When orthorhombic GaInN₄Y₂ in Amm2 is calculated with HSE12s+SOC, the calculated E_g is 1.75 eV.